DFT results

MgZnO₂:Mo (space group Pmc2₁) with Mo substituting 6.25% of Mg, [Mo_Mg] = 1.3×10²¹ cm⁻³, ordered alloy, periodic array of neutral dopants, at the undoped r2SCAN lattice, site symmetry 1, no spin-orbit coupling by LAK on r²SCAN geometries (remark: not checked against measurements; another form is close in energy, and other methods may prefer it) → theoretical lowest maj.-spin in-gap IB mean energy, E − E_VBM 1.67 eV, theoretical lowest majority-spin in-gap impurity band, lower edge relative to the valence band maximum 1.57 eV, theoretical top of the lowest majority-spin impurity band in the gap above the valence band edge 1.78 eV, occupation of the lowest majority-spin impurity-derived band between the VBM and CBM 100 %, localization on Mo of the lowest majority-spin impurity band in the gap 75 %, projection onto Mo's neighbours of the lowest-lying spin-majority in-gap impurity band 17 %
tungsten-doped GeO₂ in the rutile (P42/mnm) structure (W on 4.17% of Ge sites, 1.5×10²¹ W atoms per cm³), periodic array of neutral dopants, at the undoped r2SCAN lattice, site symmetry mmm, no spin-orbit coupling by HSE06 on r²SCAN geometries (remark: not checked against measurements; another form is close in energy, and other methods may prefer it) → theoretical lowest maj.-spin in-gap IB mean energy, E − E_VBM 1.98 eV, theoretical lowest majority-spin in-gap impurity band, lower edge relative to the valence band maximum 1.97 eV, theoretical top of the lowest majority-spin impurity band in the gap above the valence band edge 1.99 eV, occupation of the lowest majority-spin impurity-derived band between the VBM and CBM 100 %, localization on W of the lowest majority-spin impurity band in the gap 78 %, projection onto W's neighbours of the lowest-lying spin-majority in-gap impurity band 7 %
β-Ga₂O₃ (C2/m) with substitutional Mn_Ga at a concentration of 3.2×10²¹ cm⁻³ (8.33% of Ga sites), periodic array of neutral dopants, site beside 6 O, at the undoped r2SCAN lattice, site symmetry m, no spin-orbit coupling by HSE06 on r²SCAN geometries (remark: not checked against measurements; another form is close in energy, and other methods may prefer it) → theoretical lowest maj.-spin in-gap IB mean energy, E − E_VBM 1.22 eV, theoretical lowest majority-spin in-gap impurity band, lower edge relative to the valence band maximum 1.07 eV, theoretical top of the lowest majority-spin impurity band in the gap above the valence band edge 1.44 eV, occupation of the lowest majority-spin impurity-derived band between the VBM and CBM 100 %, localization on Mn of the lowest majority-spin impurity band in the gap 46 %, projection onto Mn's neighbours of the lowest-lying spin-majority in-gap impurity band 44 %
MgZnO₂:Mo (space group Pmc2₁) with Mo substituting 12.5% of Zn, [Mo_Zn] = 2.6×10²¹ cm⁻³, ordered alloy, periodic array of neutral dopants, at the undoped r2SCAN lattice, site symmetry m, no spin-orbit coupling by TASK on r²SCAN geometries (remark: not checked against measurements; the host is distorted throughout the cell; another form is close in energy, and other methods may prefer it; the valence band edge is ill-defined) → theoretical lowest maj.-spin in-gap IB mean energy, E − E_VBM 1.78 eV, theoretical lowest majority-spin in-gap impurity band, lower edge relative to the valence band maximum 1.40 eV, theoretical top of the lowest majority-spin impurity band in the gap above the valence band edge 1.94 eV, occupation of the lowest majority-spin impurity-derived band between the VBM and CBM 100 %, localization on Mo of the lowest majority-spin impurity band in the gap 20 %, projection onto Mo's neighbours of the lowest-lying spin-majority in-gap impurity band 6 %